Computed values

r2SCAN+rVV10 run on Ca3In4O9 (10-2) in C2/m finished: surface energy γ = 1.57 J/m^2